First-principles data

crystal & symmetry & system & functional & remark & base-10 logarithm of the number of vacancies per host atom needed to bind half of the phosphorus atoms at 100 °C & base-10 logarithm of the number of vacancies per host atom needed to bind half of the phosphorus atoms at 400 °C & base-10 logarithm of the number of vacancies per host atom needed to bind half of the phosphorus atoms at 800 °C \\
\hline
IrO$_2$ & P4$_2$/mnm, no. 136 & P trapped at a vacancy of Ir & r²SCAN+rVV10 on rescaled r²SCAN geometries & not checked against measurements & -106.3 & -59.1 & -37.2 \\